First-principles data

Formula; Case; Functional; Remark; Layer-averaged cation Bader charge (cation layer 1 from the surface, mean of top and bottom) [e]; Layer-averaged cation Bader charge (cation layer 2 from the surface, mean of top and bottom) [e]; Layer-averaged cation Bader charge (cation layer 3 from the surface, mean of top and bottom) [e]
freestanding (111)-oriented monoclinic ZrO2 (P21/c) thin film with a thickness of 5 cation layers; 4 H2O(ads) per side per cell, cell area 49 Å²; r2SCAN+rVV10; not checked against measurements; 2.68; 2.67; 2.67